Calculated properties

- C2H7N3S2 in P-1: DFT (r2SCAN) mean electron effective mass 1.65 electron masses
- CrNi in P4/mmm: DFT (PBEsol) formation energy 0.03 eV per atom
- Mg8SeTe7 in R3m: MACE-MPA-0 (machine-learned potential) volume 33.3 Å³ per atom
- CaCo2Ge2 in I4/mmm, lattice parameters set to CaCo2Sn2 values: AM05 spin polarisation near the Fermi level 15.58 %, largest spin moment on one atom 0.376 μB
- YRuPO in P4/nmm, -0.5% biaxial strain in the (001) plane: DFT (PBEsol) volume 15.1 Å³ per atom
- Zr4PtCu in I422, -1% isotropic strain within the (100) plane: EAM (force field) energy relative to the unstrained cell 0.724 meV/atom, mean in-plane stress, positive in tension -0.607 GPa
- Ag2ScGaS4 in I-42m: DFT (r2SCAN) density 4.176 g/cm³, mean distance to the nearest neighbour 2.375 Å, lattice constant a 5.612 Å, lattice constant c 11.58 Å, mean distance from the Sc site to its 4 nearest neighbours 2.471 Å
- 87R-silicon carbide, (0001)-plane biaxial strain: +2.4%, cell clamped out of plane: DFT (PBEsol) (remark: doubtful: the result may have an error that comes from the set-up or the analysis) hole mass (harmonic mean over directions) 0.590 m_e [expt.: unstrained SiC (4H, P63mc): hole mass = 1 m_e (density-of-states)]